Computed values

crystal; method; remark; dissociation enthalpy at 298 K [kJ/mol]
the gas-phase reaction [AlMe2(SH)]2 → 2 AlMe2(SH); r²SCAN-D4//PBE0-D3(BJ); not checked against measurements; 159.9